DFT results

With r²SCAN, we obtain for NbMo2Se2Te4 (P3m1) (-3% biaxial strain in the (0001) plane) an electronic density of states near the Fermi level (within about 0.2 eV) of 0.511 states/eV per atom. With DFT-LDA, we obtain for BaFe2SbAs (I4mm, no. 107) an electronic density of states near the Fermi level (within about 0.2 eV) of 0.774 states/eV per atom. Calculations on L12 TiIr3 (Pm-3m, no. 221) ((111) plane strained biaxially by +1%) with MS2 yield an electronic density of states near the Fermi level (within about 0.2 eV) of 0.666 states/eV per atom, a ⟨vF⟩ of 4.743 10⁵ m/s, a strain-induced change in total energy of 6.770 meV atom⁻¹ and a ⟨σ∥⟩ (tension positive) of 7.335 GPa. With HISS, we obtain for MgCoGa (I4mm, no. 107) (using the MgRuGa cell parameters) an electronic density of states near the Fermi level (within about 0.2 eV) of 0.233 states/eV per atom, a DOS spin polarization near EF of -47.52 % and a largest on-site spin moment of 1.845 Bohr magnetons. With HISS+SOC, we obtain for MoGeSi (Cmmm, no. 65) an electronic density of states near the Fermi level (within about 0.2 eV) of 0.046 states/eV per atom. Calculations on In2GaTe2Se (P-3m1) (+1.5% biaxial strain in the (11-20) plane) with HSE (remark: doubtful) yield an electronic density of states near the Fermi level (within about 0.2 eV) of 0.420 states/eV per atom. With optB86b-vdW, we obtain for Mg2LuAg (F-43m, no. 216) an electronic density of states near the Fermi level (within about 0.2 eV) of 0.607 states/eV per atom and a ⟨vF⟩ of 4.947 10⁵ m/s. Calculations on ScP (P63/mmc, no. 194) with GGA-PBEsol yield an electronic density of states near the Fermi level (within about 0.2 eV) of 0.154 states/eV per atom.